| compound | space group | case | method | remark | result |
|---|---|---|---|---|---|
| orthorhombic HfO₂ | Pca2₁ | defect pair of Sr substituting for Hf and Sr substituting for Hf, charge 0, spin 1, about C1 symmetry, nucleus: Sr with 8 O at 2.31 to 3.09 Å, part of the defect, 3.35 Å from the atom with the most spin | r2SCAN on HSE06 geometries | the electron may be partly the host's own | ⁸⁷Sr quadrupolar coupling constant CQ -58.1 MHz; site spin magnetisation (Voronoi-cell integration) 0.000 electrons |
| dissociation of [Sc(C₄H₅O₆)(H₂O)₆]²⁺ into [Sc(C₄H₄O₆)(H₂O)₄]⁺, H⁺ and 2 H₂O in water | - | ligand, in any protonation state: L-tartrate | LC-ωPBE-D3(BJ)/SMD//B3LYP-D4 with no outer waters and a literature proton hydration energy | the same calculation in ωB97M-V/SMD missed its lab check; the method's mean absolute error on like measurements is 4.1 log units | acid dissociation exponent at 25 °C -6.0 |
| cubic Sc₂O₃ | - | Ni substituting for Sc, at the 8a Wyckoff position with 6 O nearest neighbours, average distance 2.12 Å | DD-RSH-CAM | less sure for a partly filled d or f shell; the carriers may be the host's own; a charge may not be stable; the host's gap may be too wide; this method missed its lab check | (2+/0) CTL above the VBM 1.18 eV; (2+/0) CTL below the CBM 6.10 eV |
| a-InGaZnO (In:Ga:Zn = 2:1:2) | - | metal with a share of the trapped electrons at an O vacancy (charge 0) | r²SCAN | such values missed their lab check, which had only other elements; a learned potential made the glass; some sites may ionize in a larger cell | mean magnitude of the ¹¹⁵In quadrupolar coupling constant C_Q over 20 sites where that atom is In 202 MHz; minimum magnitude of the ¹¹⁵In quadrupolar coupling constant C_Q over 20 In sites 67 MHz; magnitude of the ¹¹⁵In NQCC C_Q, highest of 20 In-occupied sites 368 MHz; 1σ width of the distribution of indium-115 quadrupolar coupling (C_Q) magnitudes over 20 In sites 90 MHz; mean magnitude of the ¹¹⁵In quadrupolar coupling constant C_Q over the 3 sites coordinated by 3 O 313 MHz; mean magnitude of the ¹¹⁵In quadrupolar coupling constant C_Q over the 12 sites coordinated by 4 O 196 MHz |